PBE predicts that ordered Si₀.₅Sn₀.₅ (#44) has a lattice parameter a of 4.248 Å, a lattice parameter b of 4.297 Å, a unit-cell parameter c of 18.27 Å, a density of 4.386 g/cm^3, an avg. NN distance rNN of 2.569 Å and a shortest Si–X distance (X in the first shell) of 2.465 Å.
LDA gives zinc-blende InSb (F-43m) a lattice parameter a of 6.461 Å, a density of 5.827 g/cm^3 and an avg. NN distance rNN of 2.798 Å. Experimentally, it has a = 6.479 Å (zincblende) and a density of 5.77 g/cm³ (300 K).
r2SCAN predicts that TiZr₂Hf₃N₆ (#12) (+1.2% strain applied along the [001] axis) has a lattice parameter a of 10.03 Å, a lattice parameter b of 4.490 Å, a unit-cell parameter c of 6.471 Å, a density of 10.22 g/cm^3, an avg. NN distance rNN of 2.220 Å and a shortest Hf–X distance (X in the first shell) of 2.195 Å.
PBE predicts that AgLaSTe (#14) has a lattice parameter a of 6.715 Å, a lattice parameter b of 7.878 Å, a unit-cell parameter c of 7.791 Å, a density of 6.575 g/cm^3, an avg. NN distance rNN of 2.691 Å and a lattice angle β of the conventional cell of 95.02 deg.
PBEsol gives tantala (#55) (ε_biax = -1% in the (001) plane) a lattice parameter a of 5.646 Å, a lattice parameter b of 11.84 Å, a unit-cell parameter c of 3.560 Å, a density of 6.168 g/cm^3, an avg. NN distance rNN of 1.863 Å and a shortest O–X distance (X in the first shell) of 1.819 Å. Measurements on unstrained Ta2O5 (rhombic) find a density of 8.2 g/cm³.
PBE predicts that CsCl-type LaHg (Pm-3m) has a lattice parameter a of 3.918 Å, a density of 9.370 g/cm^3 and an avg. NN distance rNN of 3.393 Å. Experiment gives it a = 3.864 Å (CsCl type).
PBEsol predicts that wurtzite SiGe (P63mc) (-1.6% biaxial strain in the (0001) plane) has a lattice parameter a of 3.838 Å, a unit-cell parameter c of 6.473 Å, a density of 4.051 g/cm^3, an avg. NN distance rNN of 2.367 Å, a shortest Ge–X distance (X in the first shell) of 2.367 Å and a maximum first-shell bond length around germanium of 2.403 Å.
PBE gives Li9Ge4 (P63/mmc) (+1.2% uniaxial strain along [0001]) a lattice parameter a of 4.477 Å, a unit-cell parameter c of 24.08 Å, a density of 2.804 g/cm^3, an avg. NN distance rNN of 2.624 Å, a shortest Ge–X distance (X in the first shell) of 2.429 Å and a maximum first-shell bond length around germanium of 3.194 Å. When unstrained Li9Ge4 (Cmcm) is measured, the density is 2.62 g/cm³ (directly measured, not X-ray density).
PBEsol gives ordered Ta₀.₅Nb₀.₅Co₂ (#216) a lattice parameter a of 6.653 Å, a density of 11.49 g/cm^3, an avg. NN distance rNN of 2.485 Å, a shortest Nb–X distance (X in the first shell) of 2.759 Å and a maximum first-shell bond length around niobium of 2.881 Å.
PBE predicts that Si (Ia-3) has a lattice parameter a of 6.661 Å, a density of 2.525 g/cm^3, an avg. NN distance rNN of 2.335 Å, a shortest Si–X distance (X in the first shell) of 2.335 Å and a maximum first-shell bond length around silicon of 2.397 Å. When it is measured, a = 6.636 Å (Si(III), cI16, metastable phase made under pressure) and the density is 2.559 g/cm³ (Si-III (gamma), cubic, metastable, after pressure release).
PBE predicts that calcium hexaboride (#221) has a lattice parameter a of 4.148 Å, a density of 2.442 g/cm^3, an avg. NN distance rNN of 1.870 Å, a shortest B–X distance (X in the first shell) of 1.673 Å and a maximum first-shell bond length around boron of 1.750 Å. Measurements on it find a = 4.154 Å (cubic) and a density of 2.43 g/cm³ (288 K).
PBE gives ordered Ge₀.₂₅Si₀.₇₅O₂ (#65) a lattice parameter a of 6.046 Å, a lattice parameter b of 6.098 Å, a unit-cell parameter c of 5.500 Å, a density of 4.665 g/cm^3 and an avg. NN distance rNN of 1.791 Å.
r2SCAN gives TaTiSi₂ (#25) (at 2.5 gigapascals) a lattice parameter a of 4.483 Å, a lattice parameter b of 7.482 Å, a unit-cell parameter c of 7.087 Å, a density of 7.962 g/cm^3 and an avg. NN distance rNN of 2.561 Å.
r2SCAN gives Ni₃IrSi₄ (#6) (ε_biax = +1.5% in the (010) plane) a lattice parameter a of 5.272 Å, a lattice parameter b of 3.279 Å, a unit-cell parameter c of 5.871 Å, a density of 7.866 g/cm^3, an avg. NN distance rNN of 2.310 Å and a shortest Si–X distance (X in the first shell) of 2.273 Å.
r2SCAN gives Sc₃YIn₄N₈ (#156) a lattice parameter a of 3.604 Å, a unit-cell parameter c of 21.91 Å, a density of 5.355 g/cm^3, an avg. NN distance rNN of 2.140 Å, a shortest Y–X distance (X in the first shell) of 2.193 Å and a maximum first-shell bond length around yttrium of 2.321 Å.
PBE predicts that Ag₄NaBr₅ (#12) (ε_biax = +2.4% in the (001) plane) has a lattice parameter a of 14.06 Å, a lattice parameter b of 4.277 Å, a unit-cell parameter c of 10.01 Å, a density of 5.482 g/cm^3, an avg. NN distance rNN of 2.863 Å and a shortest Ag–X distance (X in the first shell) of 2.837 Å.